Computed values

With r²SCAN, we obtain for orthorhombic ordered Cs0.25K0.25Rb0.5BrF (space group Amm2) a mean interatomic distance between potassium and its 5 nearest neighbouring atoms of 2.835 angstrom.